a-In–Ga–Zn–O with cation ratio In:Ga:Zn = 2:1:1, O atom (bonded to 3 In at 2.01 to 2.12 Å), defect-free, quenched sample 1 by LAK on r²SCAN geometries (remark: such values missed their lab check; a learned potential made the glass) -> C_Q(¹⁷O) 4.49 MHz
a-In–Ga–Zn–O with cation ratio In:Ga:Zn = 4:2:3, O atom (bonded to 1 In, 1 Ga and 1 Zn; 3.24 Å from the defect) at an O vacancy holding one H (charge -1; as H on metal; the missing O was bonded to 1 In, 1 Ga and 1 Zn; nearest metals Zn at 1.8 Å, In at 1.8 Å, In at 2.8 Å, In at 2.9 Å and Ga at 3.1 Å) by r2SCAN meta-GGA (remark: such values missed their lab check; a learned potential made the glass; metals trap two of the electrons, and in HSE06 such forms are almost never as stable as charge +1) -> C_Q(¹⁷O) 3.99 MHz, EFG asymmetry parameter η 0.30
amorphous In-Ga-Zn oxide (In:Ga:Zn = 5:1:3), O atom (bonded to 2 Ga and 1 Zn; 2.96 Å from the defect) at an O vacancy holding one H (charge +1; as H on metal; the missing O was bonded to 1 Ga and 2 Zn; nearest metals Ga at 1.9 Å, Zn at 2.0 Å, Zn at 2.3 Å, In at 3.0 Å and Ga at 3.4 Å) by LAK on r²SCAN geometries (remark: such values missed their lab check; a learned potential made the glass) -> C_Q(¹⁷O) 5.37 MHz
indium gallium oxide (amorphous, 3 In per 1 Ga), O atom (bonded to 1 In and 2 Ga at 1.85 to 2.19 Å), defect-free, quenched sample 4 by HSE06 on r²SCAN geometries (remark: such values missed their lab check; a learned potential made the glass) -> C_Q(¹⁷O) -5.00 MHz
amorphous InGaZnO4 of low density (5.24 g/cm³), O atom (bonded to 1 In, 1 Ga and 1 Zn at 1.79 to 2.14 Å), defect-free, quenched sample 8 by r²SCAN with semicore states (remark: such values missed their lab check; a learned potential made the glass) -> C_Q(¹⁷O) 4.06 MHz
amorphous In-Ga-Zn oxide (In:Ga:Zn = 1:3:2), O atom (bonded to 2 Ga and 1 Zn; 3.62 Å from the defect) (the higher in coupling of 2 such) at interstitial H (charge -1; as a hydroxyl; nearest metals Ga at 2.4 Å, Zn at 2.6 Å, In at 2.9 Å, Zn at 3.0 Å and Zn at 3.0 Å) by r2SCAN meta-GGA (remark: such values missed their lab check; a learned potential made the glass; metals trap two of the electrons, and in HSE06 such forms are almost never as stable as charge +1; includes a lasting rearrangement of the glass) -> C_Q(¹⁷O) 5.87 MHz, EFG asymmetry parameter η 0.37
gallium zinc oxide (amorphous, 1 Ga per 5 Zn), O atom (bonded to 4 Zn; 2.88 Å from the defect) at an O vacancy holding one H (charge +1; as H on metal; the missing O was bonded to 2 Ga and 1 Zn; nearest metals Ga at 1.7 Å, Zn at 1.8 Å, Ga at 3.0 Å, Zn at 3.5 Å and Zn at 3.5 Å) by HSE06 on r²SCAN geometries (remark: such values missed their lab check; a learned potential made the glass; includes a lasting rearrangement of the glass) -> C_Q(¹⁷O) 1.32 MHz
indium gallium oxide (amorphous, 2 In per 1 Ga), O atom (bonded to 3 In; 3.51 Å from the defect) at an O vacancy holding one H (charge +1; as H on metal; the missing O was bonded to 1 In and 2 Ga; nearest metals Ga at 2.1 Å, Ga at 2.5 Å, In at 3.1 Å, Ga at 3.2 Å and Ga at 3.6 Å) by HSE06 on r²SCAN geometries (remark: such values missed their lab check; a learned potential made the glass) -> C_Q(¹⁷O) 6.37 MHz
a-In–Ga–Zn–O with cation ratio In:Ga:Zn = 1:1:4, O atom (bonded to 1 In and 3 Zn at 1.91 to 2.14 Å), defect-free, quenched sample 4 by LAK on r²SCAN geometries (remark: such values missed their lab check; a learned potential made the glass) -> C_Q(¹⁷O) -3.52 MHz
a-In–Ga–Zn–O with cation ratio In:Ga:Zn = 10:1:1, O atom (bonded to 3 In; 3.34 Å from the defect) at an O vacancy holding one H (charge +1; as H on metal; the missing O was bonded to 4 In; nearest metals In at 2.0 Å, In at 2.3 Å, In at 2.6 Å, In at 2.7 Å and Ga at 3.4 Å) by r2SCAN meta-GGA (remark: such values missed their lab check; a learned potential made the glass) -> C_Q(¹⁷O) 4.78 MHz, EFG asymmetry parameter η 0.60
a-In–Ga–Zn–O with cation ratio In:Ga:Zn = 1:1:2, O atom (bonded to 1 In and 3 Zn; 3.37 Å from the defect) at interstitial H (charge -1; as H on metal; nearest metals Zn at 1.7 Å, Ga at 1.7 Å, Zn at 2.9 Å, Zn at 3.0 Å and In at 3.3 Å) by HSE06 on r²SCAN geometries (remark: such values missed their lab check; a learned potential made the glass; usually not the lowest form at this charge; includes a lasting rearrangement of the glass; the sign means little, as η is near 1) -> C_Q(¹⁷O) 2.08 MHz
gallium zinc oxide (amorphous, 5 Ga per 1 Zn), O atom (bonded to 3 Ga; 3.47 Å from the defect) at interstitial H (charge -1; as a hydroxyl; nearest metals Ga at 2.4 Å, Ga at 2.4 Å, Zn at 2.9 Å, Ga at 2.9 Å and Ga at 3.3 Å) by r2SCAN meta-GGA (remark: such values missed their lab check; a learned potential made the glass; metals trap two of the electrons, and in HSE06 such forms are almost never as stable as charge +1) -> C_Q(¹⁷O) 6.06 MHz, EFG asymmetry parameter η 0.43
glassy Ga₂O₃, O atom (bonded to 3 Ga; 1.56 Å from the defect) at an O vacancy holding two H (charge +2; as one H on metal and a hydroxyl; the missing O was bonded to 4 Ga; nearest metals Ga at 1.8 Å, Ga at 2.1 Å, Ga at 2.2 Å, Ga at 2.4 Å and Ga at 3.3 Å) by HSE06 on r²SCAN geometries (remark: such values missed their lab check; a learned potential made the glass) -> C_Q(¹⁷O) 4.51 MHz
a-In–Ga–Zn–O with cation ratio In:Ga:Zn = 3:1:2, O atom (bonded to 3 In; 3.34 Å from the defect) at an O vacancy holding two H (charge +2; as one H on metal and a hydroxyl; the missing O was bonded to 2 In, 1 Ga and 1 Zn; nearest metals In at 2.0 Å, In at 2.2 Å, Ga at 2.2 Å, Zn at 2.9 Å and Ga at 3.4 Å) by LAK on r²SCAN geometries (remark: such values missed their lab check; a learned potential made the glass) -> C_Q(¹⁷O) 5.10 MHz
amorphous In-Ga-Zn oxide (In:Ga:Zn = 4:1:1), O atom (bonded to 3 In and 1 Ga; 3.79 Å from the defect) at an O vacancy (charge +2; the missing O was bonded to 2 In and 2 Ga; nearest metals Ga at 2.2 Å, In at 2.3 Å, In at 2.5 Å, Ga at 2.8 Å and Zn at 3.3 Å) by r2SCAN meta-GGA (remark: such values missed their lab check; a learned potential made the glass; includes a lasting rearrangement of the glass) -> C_Q(¹⁷O) -2.19 MHz, EFG asymmetry parameter η 0.70
indium gallium oxide (amorphous, 1 In per 1 Ga), O atom (bonded to 1 In and 2 Ga; 3.46 Å from the defect) at interstitial H (charge -1; as H on metal; nearest metals Ga at 1.7 Å, Ga at 2.2 Å, In at 2.3 Å, In at 2.9 Å and Ga at 3.1 Å) by r2SCAN meta-GGA (remark: such values missed their lab check; a learned potential made the glass; usually not the lowest form at this charge; includes a lasting rearrangement of the glass) -> C_Q(¹⁷O) 3.11 MHz, EFG asymmetry parameter η 0.66
gallium zinc oxide (amorphous, 1 Ga per 1 Zn), O atom (bonded to 1 Ga and 3 Zn; 2.77 Å from the defect) at an O vacancy (charge 0; the missing O was bonded to 1 Ga and 3 Zn; nearest metals Ga at 1.6 Å, Zn at 1.8 Å, Zn at 2.5 Å, Zn at 2.7 Å and Ga at 3.6 Å) by HSE06 on r²SCAN geometries (remark: such values missed their lab check; a learned potential made the glass) -> C_Q(¹⁷O) 2.04 MHz
amorphous In-Ga-Zn oxide (In:Ga:Zn = 3:1:1), O atom (bonded to 2 In, 1 Ga and 1 Zn; 3.84 Å from the defect) at an O vacancy (charge 0; the missing O was bonded to 2 In and 1 Zn; nearest metals In at 2.0 Å, Zn at 2.1 Å, In at 2.6 Å, In at 2.7 Å and Ga at 3.4 Å) by HSE06 on r²SCAN geometries (remark: such values missed their lab check; a learned potential made the glass; it may ionize in a larger cell) -> C_Q(¹⁷O) -2.50 MHz
amorphous Ga-Zn oxide (Ga:Zn = 2:1), O atom (bonded to 1 Ga and 2 Zn; to 2 Ga and 2 Zn without the defect; 3.23 Å from the defect) at an O vacancy (charge +2; the missing O was bonded to 2 Ga and 1 Zn; nearest metals Zn at 2.6 Å, Ga at 2.9 Å, Ga at 3.0 Å, Ga at 3.1 Å and Ga at 3.2 Å) by LAK on r²SCAN geometries (remark: such values missed their lab check; a learned potential made the glass; the sign means little, as η is near 1) -> C_Q(¹⁷O) -3.40 MHz
gallium zinc oxide (amorphous, 1 Ga per 2 Zn), O atom (bonded to 4 Zn; 3.82 Å from the defect) at interstitial H (charge -1; as H on metal; nearest metals Zn at 1.7 Å, Zn at 1.7 Å, Zn at 2.8 Å, Ga at 2.8 Å and Zn at 3.1 Å) by LAK on r²SCAN geometries (remark: such values missed their lab check; a learned potential made the glass; usually not the lowest form at this charge) -> C_Q(¹⁷O) 2.39 MHz
a-In–Ga–Zn–O with cation ratio In:Ga:Zn = 1:2:1, O atom (bonded to 1 Ga and 2 Zn; 2.50 Å from the defect) at an O vacancy holding two H (charge 0; as two H on metals; the missing O was bonded to 1 In, 2 Ga and 1 Zn; nearest metals Ga at 1.8 Å, Ga at 2.1 Å, In at 2.1 Å, Zn at 2.6 Å and Zn at 3.6 Å) by HSE06 on r²SCAN geometries (remark: such values missed their lab check; a learned potential made the glass) -> C_Q(¹⁷O) 4.54 MHz
a-In–Ga–Zn–O with cation ratio In:Ga:Zn = 3:2:1, O atom (of a hydroxyl; neighbours Ga at 1.88 Å (which has 5 O), In at 2.42 Å (5 O); H at 0.972 Å; 0.97 Å from the defect) at interstitial H (charge -1; as a hydroxyl; nearest metals Ga at 2.4 Å, In at 2.8 Å, In at 2.9 Å, In at 3.1 Å and Ga at 3.1 Å) by LAK on r²SCAN geometries (remark: such values missed their lab check; a learned potential made the glass; metals trap two of the electrons, and in HSE06 such forms are almost never as stable as charge +1; includes a lasting rearrangement of the glass) -> C_Q(¹⁷O) -6.58 MHz, EFG asymmetry parameter η 0.73